{"formula": "hexagonal Sc10Ge3Sb3", "sg": "No. 189", "xc": "DFT (r2SCAN)", "formation energy [eV/atom]": -0.92}
{"formula": "Sr24Ca7NiO32", "sg": "R3m", "xc": "PBE0", "volume [Å³/atom]": 16.4}
{"formula": "hexagonal YBa3B9O18", "sg": "No. 176", "xc": "hybrid DFT (HSE06)", "calculated band gap [eV]": 7.09}
{"formula": "orthorhombic SrSCl", "sg": "No. 71", "xc": "DFT (r2SCAN)", "volume [Å³/atom]": 27.7}